[LDA] Au4MnTi (C2/m, No. 12) (remark: doubtful: it includes the strain energy of another functional's geometry): ΔEf = -0.16 eV per atom
[mBEEF] SiTa2 (P-3m1, No. 164), -1% biaxial strain in the (10-10) plane: near-Fermi-level density of states (DOS, window half-width ≈ 0.2 eV) = 0.399 states/eV per atom, mean Fermi speed = 5.493 10⁵ m/s, energy relative to the unstrained structure = 1.081 meV atom⁻¹, average in-plane normal stress (+ tensile, − compressive) = -1.139 GPa